With DFT (r2SCAN), we obtain for a Ca_{Al}-B_{Al} pair in wurtzite aluminum nitride (charge state -1) an average net Bader charge of 2 nitrogen atoms at a distance of 3.0 Å from the defect centre of -2.31 e, a Q_N (Bader, single atom at r = 3.6 Å from the defect centre) of -2.33 e, an average net Bader charge of 2 aluminum atoms at a distance of 3.8 Å from the defect centre of 2.39 e, a Q_Al (Bader, single atom at r = 4.2 Å from the defect centre) of 2.39 e and a Q_Al (Bader, single atom at r = 4.4 Å from the defect centre) of 2.40 e.
With DFT (r2SCAN), we obtain for a S_{N}-F_{N} pair in hexagonal gallium nitride (charge state +1) a Q_N (Bader, single atom at r = 3.2 Å from the defect centre) of -1.60 e, a Q_N (Bader, single atom at r = 3.4 Å from the defect centre) of -1.60 e, a Q_Ga (Bader, single atom at r = 3.5 Å from the defect centre) of 1.21 e, a Q_N (Bader, single atom at r = 3.6 Å from the defect centre) of -1.60 e, a Q_Ga (Bader, single atom at r = 3.7 Å from the defect centre) of 1.55 e and a Q_N (Bader, single atom at r = 4.1 Å from the defect centre) of -1.61 e.
With r2SCAN on r2SCAN+rVV10 geometries, we obtain for an N atom (bonded to H, C and Si; one of 2 alike) of intact adsorbed SiH2(NHtBu)2 on fluorinated monoclinic HfO2(-111) surface (18.3 F/nm²) (adsorbed at an areal density of 0.76/nm²) (remark: the surface is metastable, as it has a lower form; a bond of the surface opens) a ground-state partial charge on N from Bader analysis of -1.59 e, a final-state partial charge on N from Bader analysis, including the charge of the core hole of -1.37 e, a core-hole-induced increase in the adsorbate's Bader electron count (overestimates CT) of 0.10 and a highest minus lowest initial-state N 1s core-level shift (CLS) among like atoms of 0.12 eV.